r²SCAN+rVV10 with HSE06 band edges gives P63/mmc Zr(10-11) on I41/amd ZrSiO4(100) (remark: this method failed a lab check: a barrier's change between two metals on one substrate) a Schottky barrier to the conduction band of 1.31 eV and a Schottky barrier to the valence band of 5.17 eV.

r²SCAN+rVV10 with HSE06 band edges predicts that monolayer InSe on Ti2CCl2 (remark: this method failed a lab check: a barrier's change between two contacts, against spectra) has a Schottky barrier to the conduction band of 0.856 eV and a Schottky barrier to the valence band of 1.56 eV.

r²SCAN+rVV10 with HSE06 band edges gives cubic Pt(110) on tetragonal PbTiO3(100) (remark: this method failed a lab check: a barrier's change between two metals on one substrate) a Schottky barrier to the conduction band of 0.915 eV and a Schottky barrier to the valence band of 1.94 eV.

r²SCAN+rVV10 with HSE06 band edges predicts that Nb(110) deposited on rock salt-type NaCl(001) has a Schottky barrier to the conduction band of 1.97 eV.

r²SCAN+rVV10 with HSE06 band edges gives cubic Co2MnGe(100) on cubic MnSe(100) (remark: this method failed a lab check: a barrier's change between two metals on one substrate) a Schottky barrier to the conduction band of 0.605 eV and a Schottky barrier to the valence band of 1.59 eV.

r²SCAN+rVV10 with HSE06 band edges predicts that cubic PrMg2(111) on hexagonal CaTa4O11(11-20) (remark: this method failed a lab check: a barrier's change between two metals on one substrate; 4f levels left out) has a Schottky barrier to the conduction band of 0.403 eV and a Schottky barrier to the valence band of 4.55 eV.

r²SCAN+rVV10 with HSE06 band edges gives W(110) [Im-3m] on cubic InAs(110) (remark: this method failed a lab check: a barrier's change between two metals on one substrate) a Schottky barrier to the conduction band of -0.675 eV and a Schottky barrier to the valence band of 0.966 eV.

r²SCAN+rVV10 with HSE06 band edges gives cubic HfN(100) on cubic Ca3PN(110) (remark: this method failed a lab check: a barrier's change between two metals on one substrate) a Schottky barrier to the conduction band of 0.881 eV and a Schottky barrier to the valence band of 0.737 eV.